When monoclinic NiF3 (space group C2/m) is calculated with r2SCAN+U+rVV10, the zz component of the Ni electric-field-gradient tensor in its principal axis system is -10.9 ×10²¹ V/m², the nickel electric field gradient (EFG) asymmetry parameter is 0.07, the unsigned quadrupole coupling constant (QCC) of Ni is 42.5 MHz and the highest ν_NQR(Ni) is 21.3 MHz.

We ran r2SCAN meta-GGA on Ba3ScGa2O8 (space group C2/m) and found that its unsigned quadrupole coupling constant (QCC) of Ga is 9.39 MHz and its highest ν_NQR(Ga) is 4.70 MHz.

We ran r2SCAN meta-GGA on tetragonal Rh2CuSb (space group I4/mmm) and found that its density of states at the Fermi energy is 0.32 per eV per atom.

When trigonal CuNb2Se4 (space group P3m1) is calculated with r2SCAN+rVV10, the mean Cu Bader volume is 14.0 Å^3, the mean Nb Bader volume is 14.3 Å^3 and the mean Se Bader volume is 24.8 Å^3.

When tetragonal AuAl5Te8 (space group P-42m) is calculated with HSE06 hybrid DFT, the calculated E_g (direct) is 1.60 eV, the bandgap calculated with spin–orbit coupling (SOC) is 1.48 eV and the calculated lowest direct energy gap with spin–orbit effects is 1.55 eV.

We ran r2SCAN meta-GGA on VRh2Ir (space group Ama2) and found that its density of states at the Fermi energy is 0.49 per eV per atom.

When monoclinic LiPaBr5 (space group C2/c) is calculated with r2SCAN+rVV10, the calculated E_g (direct) is 1.13 eV and the bandgap calculated with spin–orbit coupling (SOC) is 0.89 eV.

When Yb2S3 (space group R-3c) is calculated with r2SCAN meta-GGA, the bandgap calculated with spin–orbit coupling (SOC) is 0.00 eV. In the lab, Yb2S3 (cubic) shows a band gap of 2.38 eV.

We ran r2SCAN+rVV10 on rhombohedral CsLiAuSb (space group R3m) and found that its Cs 5p orbital occupancy per atom is 6.0, its occupied Cs 5p band centre relative to E_F is -10.64 eV, its Au 5d orbital occupancy per atom is 9.8, its occupied Au 5d band centre relative to E_F is -5.15 eV, its Sb 5s orbital occupancy per atom is 1.7 and its occupied Sb 5s band centre relative to E_F is -10.03 eV.

We ran r2SCAN meta-GGA on monoclinic LiTaN2 (space group C2/c) and found that its calculated lowest direct energy gap with spin–orbit effects is 1.11 eV.

We ran r2SCAN meta-GGA on orthorhombic AgPtGaO4 (space group Imma) and found that its rate of change of the band gap with pressure is -1.3 meV/GPa, its calculated volumetric deformation potential of the energy gap is 0.22 eV, its calculated dE_g^dir/d ln V is -2.12 eV and its inverse volume compressibility is 161 GPa.

We ran r2SCAN meta-GGA on tetragonal TaO2 (space group I4_1/a) and found that its electron effective mass is 0.68 m₀.

We ran r2SCAN meta-GGA on cubic BaAg4Sn (space group F-43m) and found that its density of states at the Fermi level with spin-orbit coupling is 0.03 per eV per atom.

We ran r2SCAN meta-GGA on tetragonal Cs2AgCdF6 (space group I4/mmm) and found that its conduction-band effective mass parallel to the ab plane is 2.3 m₀.

We ran r2SCAN meta-GGA on orthorhombic YSc2Cu4Si4 (space group Immm) and found that its compression modulus is 123 GPa.

We ran r2SCAN meta-GGA on cubic CoSbSe (space group P2_13) and found that its electron effective mass is 2.20 m₀.

We ran r2SCAN meta-GGA on monoclinic AuScAs2O7 (space group C2) and found that its m_h* (5° from c*) is 2.1 m₀, its hole eff. mass (5° from a) is 11 m₀ and its m*_h,b is 16 m₀.

We ran r2SCAN meta-GGA on monoclinic Ce2TiWN6 (space group P2_1/c) and found that its Ce 5d orbital occupancy per atom is 1.5, its occupied Ce 5d band center relative to the valence band maximum is -3.42 eV, its Ce 4f orbital occupancy per atom is 1.0, its occupied Ce 4f band center relative to the valence band maximum is -1.60 eV, its Ti 3d orbital occupancy per atom is 2.1 and its occupied Ti 3d band center relative to the valence band maximum is -3.31 eV.

We ran r2SCAN meta-GGA on tetragonal NaTi2SbO6 (space group P4mm) and found that its mean Na Bader volume is 9.0 Å^3, its mean Ti Bader volume is 7.4 Å^3, its mean Sb Bader volume is 17.3 Å^3 and its mean O Bader volume is 14.4 Å^3.

We ran r2SCAN meta-GGA on monoclinic Bi5TiNbWO15 (space group C2) and found that its first-neighbor distance r(Ti–O) is 1.79 Å, its first-neighbor distance r(W–O) is 1.79 Å, its first-neighbor distance r(Nb–O) is 1.85 Å and its first-neighbor distance r(Bi–O) is 2.17 Å.

We ran r2SCAN meta-GGA on rhombohedral MgIn12Ga6 (space group R-3) and found that its In 5s orbital occupancy per atom is 1.2, its occupied In 5s band centre relative to E_F is -4.87 eV, its In 5p orbital occupancy per atom is 1.8, its occupied In 5p band centre relative to E_F is -3.50 eV, its Ga 4s orbital occupancy per atom is 1.2 and its occupied Ga 4s band centre relative to E_F is -5.76 eV.

When tetragonal CaBi2Cu2O4Se2 (space group I4/mmm) is calculated with r2SCAN+rVV10, the orbital-resolved DOS at E_F for Ca 3d (eV⁻¹ per Ca atom) is 0.042, the orbital-resolved DOS at E_F for Bi 6s (eV⁻¹ per Bi atom) is 0.13, the orbital-resolved DOS at E_F for Bi 6p (eV⁻¹ per Bi atom) is 0.073, the orbital-resolved DOS at E_F for Cu 3d (eV⁻¹ per Cu atom) is 0.47, the orbital-resolved DOS at E_F for O 2p (eV⁻¹ per O atom) is 0.46 and the orbital-resolved DOS at E_F for Se 4p (eV⁻¹ per Se atom) is 0.85.

When monoclinic NaTlUS3 (space group P2_1/m) is calculated with r2SCAN+rVV10, the density of states at the Fermi level with spin-orbit coupling is 0.45 per eV per atom.

We ran r2SCAN+rVV10 on orthorhombic Ba2TeSe3 (space group Immm) and found that its compression modulus is 40 GPa.

When tetragonal Lu2Au2Sn (space group P4_2/mnm) is calculated with r2SCAN meta-GGA, the imaginary part of the interband dielectric function at 0.5 eV is 70, the imaginary part of the interband dielectric function at 0.75 eV is 55, the imaginary part of the interband dielectric function at 1 eV is 54, the imaginary part of the interband dielectric function at 1.25 eV is 37, the imaginary part of the interband dielectric function at 1.5 eV is 30 and the imaginary part of the interband dielectric function at 2 eV is 24.

When TbAuIn (space group P-62m) is calculated with r2SCAN meta-GGA, the bare plasma frequency ω_pl is 3.30 eV, the root-mean-square Fermi velocity is 5.37 ×10⁵ m/s, the interconnect figure of merit ρλ is 25.8 ×10⁻¹⁶ Ω m², the lowest Drude plasma frequency is 1.68 eV, the Drude plasma energy (maximum over directions) is 5.20 eV and the resistivity × MFP along the best axis is 11.2 ×10⁻¹⁶ Ω m².

When monoclinic ZnFeSnF6 (space group C2) is calculated with r2SCAN+U, the saturation magnetic polarisation J_s is 0.36 T.

When tetragonal Ca5RhAu4 (space group P4/mmm) is calculated with r2SCAN meta-GGA, the bare plasma frequency ω_pl is 5.42 eV, the root-mean-square Fermi velocity is 6.74 ×10⁵ m/s, the interconnect figure of merit ρλ is 12.8 ×10⁻¹⁶ Ω m², the lowest Drude plasma frequency is 5.22 eV, the Drude plasma energy (maximum over directions) is 5.79 eV and the resistivity × MFP along the best axis is 11.9 ×10⁻¹⁶ Ω m².

We ran r2SCAN meta-GGA on cubic Ba4Sc3UO12 (space group Im-3m) and found that its unsigned quadrupole coupling constant (QCC) of Sc is 20.9 MHz, its highest ν_NQR(Sc) is 4.47 MHz and its zz component of the U electric-field-gradient tensor in its principal axis system is 0.00 ×10²¹ V/m².

When Ba2AgZn3Bi4 (space group P-4m2) is calculated with r2SCAN+rVV10, the mean Ba Bader volume is 29.0 Å^3, the mean Ag Bader volume is 24.0 Å^3, the mean Zn Bader volume is 19.5 Å^3 and the mean Bi Bader volume is 35.6 Å^3.

We ran HSE06 hybrid DFT on trigonal BaNbAsO6 (space group P312) and found that its calculated energy band gap is 3.7 eV.

When rhombohedral PaMnH6 (space group R-3m) is calculated with r2SCAN meta-GGA, the ΔE_f is -0.3 eV atom⁻¹.